Computed values

freestanding ZrO2 membrane with (101) faces and 16 cation layers, derived from the polar oIII polymorph (Pca2_1), polar axis c, bare, faces named by its polarization as cut by LDA on r2SCAN+rVV10 geometries (remark: not checked against measurements) => energy of the crystal that it was cut from relative to the bulk monoclinic (P21/c) phase 40.1 meV per cation
a free-standing (111) film of 3 cation layers cut from cubic P-43m HfO2, bare, held to its symmetry by LDA on r2SCAN+rVV10 geometries (remark: not checked against measurements) => energy of the crystal that it was cut from relative to the bulk monoclinic (P21/c) phase 127.7 meV per cation
unsupported (110) nanosheet comprising 6 cationic layers of t-Hf0.5Zr0.5O2 (P42/nmc), indexed on a 3.6 × 3.6 × 5.2 Å cell, Hf and Zr in alternate planes, with 2 H2O taken up on each face per 26 Å² cell by PBEsol on r2SCAN+rVV10 geometries (remark: not checked against measurements) => energy of the crystal that it was cut from relative to the bulk monoclinic (P21/c) phase 106.6 meV per cation